Computed values

Crystal & Space group & Case & Method & Remark & Surface energy [J/m²] & measured \\
\hline
HfSiC$_2$(11$\bar{2}$0) surface & R3m & 6.6 Å thin film & PET-MAD-S 1.6 (machine-learned potential) & - & 1.7 & - \\
MnP-type nickel monosilicide(001) surface & Pnma & 11.2 Å thin film & AM05 & doubtful: it includes the strain energy of another functional's geometry & 2.2 & - \\
YScInN$_3$(010) surface & Imm2 & 9.4 Å thin film & DFT (PBEsol) & - & 1.0 & - \\
GaAl4Sb5 & R3m & (11-20) surface, 4.4 Å film & DFT-LDA & doubtful: it includes the strain energy of another functional's geometry & 0.6 & - \\
SC16 GaAs & Pa-3 & (001) surface, 10.6 Å film & Tersoff (force field) & - & 0.8 & GaAs (zinc-blende, F-43m): surface energy 0.86 J/m² ((110) face) \\
monoclinic Cr3Se4 & C2/m & (001) surface, 11.4 Å film & DFT (PBEsol) & doubtful: it includes the strain energy of another functional's geometry & 1.2 & - \\
NiCu2Al4 & R3m & (11-20) surface, 4.1 Å film & MACE-MPA-0 (machine-learned potential) & - & 1.2 & - \\
beta-silicon nitride(0001) surface & P6$_3$/m & 7.3 Å thin film & SevenNet-0 (machine-learned potential) & - & 2.7 & Si3N4 (phase not stated): mean surface energy 1.8 J/m² (powder, clean, not oxidised) \\
NaSnP(11$\bar{2}$0) surface & P6$_3$mc & 9.8 Å thin film & DFT (PBE) & - & 0.6 & - \\
frohbergite (iron ditelluride) & - & (010) slab, 6.1 Å thin film & PET-OMat-S (machine-learned potential) & - & 0.6 & - \\
BPC$_2$(110) surface & P222$_1$ & 8.6 Å thin film & PET-OMat-S (machine-learned potential) & - & 1.7 & - \\
ordered Mg$_{0.25}$Cd$_{0.25}$Zn$_{0.5}$Te(010) surface & Cm & 11.2 Å thin film & SevenNet-l3i5 (machine-learned potential) & - & 0.2 & - \\